DFT results

Within DFT (PBE), TlI-type silver monochloride is found to have an energy difference ΔE vs. the rock salt (B1) structure of 34.04 meV/atom.

Within PBE+D3(BJ), wurtzite magnesium monoxide is found to have an energy difference ΔE vs. the rock salt (B1) structure of 153.6 meV/atom.

Within r2SCAN+rVV10, PbSe in Cmcm (remark: doubtful: it includes the strain energy of another functional's geometry) is found to have an energy difference ΔE vs. the rock salt (B1) structure of 40.34 meV/atom.

Within SevenNet-0 (machine-learned potential), zinc-blende lithium fluoride is found to have an energy difference ΔE vs. the rock salt (B1) structure of 16.72 meV/atom.

Within DFT (r2SCAN), YN (yttrium(III) nitride) in #187 (remark: doubtful: it includes the strain energy of another functional's geometry) is found to have an energy difference ΔE vs. the rock salt (B1) structure of 489.7 meV/atom.

zinc-blende lithium bromide was studied in PBE0 (remark: doubtful: it includes the strain energy of another functional's geometry), where its energy difference ΔE vs. the rock salt (B1) structure equals -19.74 meV/atom.

Within WC, ZrC (zirconium(IV) carbide) in #194 (remark: doubtful: it includes the strain energy of another functional's geometry) is found to have an energy difference ΔE vs. the rock salt (B1) structure of 162.6 meV/atom.

Within r2SCAN+D4, LiCl in F-43m is found to have an energy difference ΔE vs. the rock salt (B1) structure of 16.23 meV/atom.

Within PET-MAD-S 1.6 (machine-learned potential), WC-type niobium(III) nitride is found to have an energy difference ΔE vs. the rock salt (B1) structure of -237.8 meV/atom.

Within DFT (LDA), WC-type hafnium(III) nitride (remark: doubtful: it includes the strain energy of another functional's geometry) is found to have an energy difference ΔE vs. the rock salt (B1) structure of 408.8 meV/atom.

Within TPSS, WC-type vanadium(III) nitride is found to have an energy difference ΔE vs. the rock salt (B1) structure of -206.4 meV/atom.

CdTe (cadmium(II) telluride) in #194 was studied in PET-OMat-S (machine-learned potential), where its energy difference ΔE vs. the rock salt (B1) structure equals -42.64 meV/atom.

Within DFT (PBEsol), CsBr in F-43m is found to have an energy difference ΔE vs. the rock salt (B1) structure of 104.7 meV/atom.

Within GFN1-xTB (tight binding), zinc-blende titanium(IV) carbide is found to have an energy difference ΔE vs. the rock salt (B1) structure of 276.1 meV/atom.

WC-type TaC in P-6m2 was studied in DFT (PBE) (remark: doubtful: it includes the strain energy of another functional's geometry), where its energy difference ΔE vs. the rock salt (B1) structure equals 416.5 meV/atom.

GeS in F-43m was studied in optB88-vdW, where its energy difference ΔE vs. the rock salt (B1) structure equals 288.6 meV/atom.

BaS (barium monosulfide) in #194 (initially NiAs-type) was studied in vdW-DF-cx, where its energy difference ΔE vs. the rock salt (B1) structure equals 108.2 meV/atom.

Within WC, ScAs (scandium monoarsenide) in #216 (remark: doubtful: it includes the strain energy of another functional's geometry) is found to have an energy difference ΔE vs. the rock salt (B1) structure of 592.7 meV/atom.

GeSe (germanium(II) selenide) in #186 was studied in DFT (LDA) (remark: doubtful: it includes the strain energy of another functional's geometry), where its energy difference ΔE vs. the rock salt (B1) structure equals 179.9 meV/atom.

Within DFT (LDA), LuSe (lutetium monoselenide) in #194 (remark: doubtful) is found to have an energy difference ΔE vs. the rock salt (B1) structure of 46.84 meV/atom.

SnTe in F-43m was studied in DFT (LDA), where its energy difference ΔE vs. the rock salt (B1) structure equals 389.6 meV/atom.

Within PET-MAD-S 1.6 (machine-learned potential), VC (vanadium(IV) carbide) in #194 (initial structure: wurtzite) is found to have an energy difference ΔE vs. the rock salt (B1) structure of 59.00 meV/atom.

GeTe in P63mc was studied in DFT (LDA), where its energy difference ΔE vs. the rock salt (B1) structure equals 194.1 meV/atom.

NaCl (common salt) in #194 (initial structure: P-62m) was studied in DFT (PBEsol) (remark: doubtful: it includes the strain energy of another functional's geometry), where its energy difference ΔE vs. the rock salt (B1) structure equals 57.70 meV/atom.